Q: What does DFT (PBEsol) give for perovskite (SrTiO3)_4 containing 1 substitutional Zr at Ti positions ((001) film, -3% biaxial strain, space group P4, pseudocubic axes with a ≤ b, single domain, T = 0 K, constant strain) (remark: the same calculation in r2SCAN+rVV10 missed its lab check; for one orientation of the dopants; the cell is polar, so this may be a frozen ferroelectric's response; omits the quantum motion that keeps real SrTiO3 non-polar)?
A: The permittivity between fields of ±1 MV/cm (normal to the film) is 42.8, the polarization induced by 1 MV/cm (normal to the film, in the stiffer sense) is 3.57 μC/cm² and the energy density stored at 1 MV/cm (normal to the film, in the stiffer sense) is 1.75 J/cm³.

Q: What does DFT (PBEsol) give for Al-doped anatase TiO2 with 4 Al substituting for Ti and 2 oxygen vacancies per 12 formula units (space group P1, single quasi-random configuration, referred to ideal anatase axes with a ≤ b, one domain at 0 K, cell clamped at its stress-free size and shape) (remark: the same calculation in r2SCAN+rVV10 missed its lab check)?
A: The permittivity between fields of ±1 MV/cm (along b) is 16.6, the polarization induced by 1 MV/cm (along b, in the stiffer sense) is 1.38 μC/cm², the energy density stored at 1 MV/cm (along b, in the stiffer sense) is 0.68 J/cm³, the polarization induced by 1 MV/cm (along b, in the softer sense) is 1.39 μC/cm² and the energy density stored at 1 MV/cm (along b, in the softer sense) is 0.70 J/cm³.

Task: estimate the DFT (PBEsol) result for a (001) SrTiO3/LaAlO3 perovskite SL (1 and 1 cation planes in turn, stress-free, space group P4bm, pseudocubic axes a ≤ b, single domain at 0 K and fixed strain) (remark: the same calculation in r2SCAN+rVV10 missed its lab check; omits the quantum motion that keeps real SrTiO3 non-polar).
Answer: permittivity between fields of ±1 MV/cm (normal to the layers) 28.2, polarization induced by 1 MV/cm (normal to the layers, in the stiffer sense) 2.40 μC/cm², energy density stored at 1 MV/cm (normal to the layers, in the stiffer sense) 1.20 J/cm³, polarization induced by 1 MV/cm (normal to the layers, in the softer sense) 2.41 μC/cm² and energy density stored at 1 MV/cm (normal to the layers, in the softer sense) 1.21 J/cm³

Q: What does DFT-LDA give for a (111) SrTiO3/CaHfO3 perovskite SL (1 and 1 cation planes in turn, stress-free, space group Pc, pseudocubic axes a ≤ b ≤ c, single domain at 0 K and fixed strain) (remark: the same calculation in r2SCAN+rVV10 missed its lab check; the cell is polar, so this may be a frozen ferroelectric's response; omits the quantum motion that keeps real SrTiO3 non-polar)?
A: The permittivity between fields of ±1 MV/cm (normal to the layers) is 44.2, the polarization induced by 1 MV/cm (normal to the layers, in the stiffer sense) is 3.74 μC/cm², the energy density stored at 1 MV/cm (normal to the layers, in the stiffer sense) is 1.85 J/cm³, the polarization induced by 1 MV/cm (normal to the layers, in the softer sense) is 3.90 μC/cm² and the energy density stored at 1 MV/cm (normal to the layers, in the softer sense) is 1.94 J/cm³.

Task: estimate the DFT (PBEsol) result for perovskite (SrTiO3)_8 containing 3 substitutional Zr at Ti positions (one quasi-random atomic arrangement, lattice vectors frozen at their stress-free values, symmetry P1, pseudo-cubic axes a, b, c from shortest to longest, one domain at 0 K) (remark: the same calculation in r2SCAN+rVV10 missed its lab check; seems to include a switch that may be irreversible; the cell is polar, so this may be a frozen ferroelectric's response; omits the quantum motion that keeps real SrTiO3 non-polar).
Answer: permittivity between fields of ±1 MV/cm (along c) 135, polarization induced by 1 MV/cm (along c, in the stiffer sense) 5.68 μC/cm², energy density stored at 1 MV/cm (along c, in the stiffer sense) 2.79 J/cm³, polarization induced by 1 MV/cm (along c, in the softer sense) 18.09 μC/cm² and energy density stored at 1 MV/cm (along c, in the softer sense) 6.28 J/cm³

Task: estimate the DFT (PBEsol) result for anatase TiO2 co-doped with 1 Mg on Ti and 2 F on O sites per 16 formula units (lowest-energy configuration found, relaxed to zero stress, space group C2, parent anatase axes with a ≤ b, single domain at 0 K and constant strain) (remark: the same calculation in r2SCAN+rVV10 missed its lab check).
Answer: permittivity between fields of ±1 MV/cm (along b) 62.7, polarization induced by 1 MV/cm (along b, in the stiffer sense) 5.42 μC/cm², energy density stored at 1 MV/cm (along b, in the stiffer sense) 2.67 J/cm³, polarization induced by 1 MV/cm (along b, in the softer sense) 5.50 μC/cm² and energy density stored at 1 MV/cm (along b, in the softer sense) 2.70 J/cm³

Q: What does r2SCAN+rVV10 with PBEsol's Born charges and ε∞ give for TiO2 in the rutile structure with Ge occupying 1 of the Ti sites in 8 formula units (single-domain (101) layer strained to match SnO2 in plane, P1 symmetry, axes labeled as in ideal rutile, cell shape and volume fixed, T = 0 K) (remark: this method missed its lab check; the cell is polar, so this may be a frozen ferroelectric's response; undoped rutile TiO2 comes out much too soft)?
A: The permittivity between fields of ±1 MV/cm (normal to the film) is 72.1, the polarization induced by 1 MV/cm (normal to the film, in the stiffer sense) is 6.20 μC/cm² and the energy density stored at 1 MV/cm (normal to the film, in the stiffer sense) is 3.04 J/cm³.

Q: What does r2SCAN+rVV10 with PBEsol's Born charges and ε∞ give for RP Sr5Ti4O13 ((001) film at -2% biaxial strain, space group Ccce, the ideal Ruddlesden-Popper cell's axes a ≤ b, single domain at 0 K and fixed strain) (remark: this method missed its lab check)?
A: The permittivity between fields of ±1 MV/cm (normal to the film) is 71.2, the polarization induced by 1 MV/cm (normal to the film) is 6.22 μC/cm² and the energy density stored at 1 MV/cm (normal to the film) is 3.07 J/cm³.